Sc4AsTe4 (space group C2/m) by PBEsol => D(E) averaged from about 0.2 eV below to about 0.2 eV above EF 0.312 states/eV per atom, polycrystalline shear modulus in the Voigt-Reuss-Hill approximation 37.81 GPa, polycrystalline Young's modulus (Hill) 92.01 GPa, Voigt-Reuss-Hill Poisson ratio ν_VRH 0.217, polycrystalline P-wave velocity 4.321 km/s, polycrystalline shear wave velocity 2.599 km/s
InGa2AlSe4 (space group P3m1), neutral Ga vacancy (site 4 of 4), 48-atom cell, from the pure elements by PBEsol+D3 (remark: doubtful: it includes the strain energy of another functional's geometry) => formation energy 2.54 eV
Ba2Ag3GaAl4 (space group P-4m2) by r2SCAN => a-axis length 4.585 Å, lattice parameter c 11.17 Å
ScRh4 (space group C2/m), lanthanum-for-scandium substitution, 1/6 substitution by PBEsol => D(E) averaged from about 0.4 eV below to about 0.4 eV above EF 1.086 states/eV per atom
SrGaBi (space group Pnma), (100) surface, 12.5 Å film by HSE06 (remark: doubtful: it includes the strain energy of another functional's geometry) => γ_surf 0.68 J/m²
MoSi2-type Cr2Al by OFR2 (remark: doubtful: the average over energy may be far from the value at the Fermi level itself, and can even change the other way) => D(E) averaged from about 0.4 eV below to about 0.4 eV above EF 0.762 states/eV per atom
InGaAsSb (space group Pmn2_1) by HSE06 (remark: doubtful: the run may have ended in a false, metastable or unconverged electronic or spin state) => calculated ε(lowest unoccupied) − ε(highest occupied) 0.000 eV
MoPtNi6 (space group Fmmm) by PBEsol+DMFT => largest persistent d-electron local moment in the paramagnet 0.168 Bohr magnetons, max. instantaneous d moment 1.799 Bohr magnetons, quasiparticle mass enhancement 1.572
Rh4Al (space group I4/m), (110) surface, 4.2 Å film by r2SCAN => WF 4.53 eV
SrCoGa5 (space group P4/mmm), hafnium-for-strontium substitution, 1/4 substitution by HSE12s => D(E) averaged from about 0.4 eV below to about 0.4 eV above EF 0.280 states/eV per atom
LaInO3 (space group P2_1/m), neutral oxygen-site vacancy (site 1 of 3), 30-atom supercell by r2SCAN => maximum displacement of a host atom from its unrelaxed position 0.378 Å
In4Ga4Se7Te (space group P1), neutral Te-on-In antisite (site 4 of 4), 32-atom cell by r²SCAN+D3(BJ) => average outward displacement of the defect's nearest neighbors 0.201 Å, maximum displacement of a host atom from its unrelaxed position 0.902 Å
Na2TiGeO5 (space group P4/nmm), Sb substituting for Ge, 1 in 4 by BEEF-vdW (remark: doubtful: it includes the strain energy of another functional's geometry) => energy of substitution 2.59 eV
RbGeSbBr6 (space group P312) by PBEsol => conduction-band effective mass 0.60 m_0
Mo10Si5P (space group C2) by BEEF-vdW => D(E) averaged from about 0.4 eV below to about 0.4 eV above EF 0.732 states/eV per atom
orthorhombic SrNbO3, (100) slab, 8.5 Å thick by r²SCAN+rVV10 => D(E) averaged from about 0.2 eV below to about 0.2 eV above EF 0.407 states/eV per atom
Pd2Cu2Sn (space group C2/m), platinum-for-palladium substitution, 1/12 substitution by LDA (remark: doubtful: it includes the strain energy of another functional's geometry) => energy of substitution 0.07 eV
BaLaCuS2Se (space group Cmcm), phosphorus-for-selenium substitution, 1/6 substitution by r2SCAN => a-axis length 4.198 Å, cell length b 13.78 Å, lattice parameter c 11.08 Å, doped-site bond distance d_avg, averaged over the 2 nearest neighbours 2.262 Å, ΔV/V (per-atom volumes) -0.343 %
Sc3IrRh2Sn3 (space group P-62m), (10-10) slab, 12.8 Å thick by LDA (remark: doubtful: it includes the strain energy of another functional's geometry) => γ_surf 1.72 J/m²
In3GaP2Sb2 (space group Pm), neutral indium-site vacancy (site 1 of 3), 32-atom supercell by r2SCAN => D(E) averaged from about 0.4 eV below to about 0.4 eV above EF 0.161 states/eV per atom
Cd2Hg2STe3 (space group Cm), (010) slab, 9.0 Å thick by PBEsol => γ_surf 0.20 J/m²
Mg4La2PtAg (space group Amm2), (110) slab, 5.8 Å thick by vdW-DF2 => WF 2.95 eV
InGa3Al2Sb6 (space group C2), neutral gallium-site vacancy (site 2 of 3), 36-atom cell, μi = μi(pure element) by HSE06 (remark: doubtful: it includes the strain energy of another functional's geometry) => formation energy 3.13 eV
Ca2MgS3 (space group Immm), (001) surface, 11.6 Å film by HISS => calculated minimum direct energy gap 3.692 eV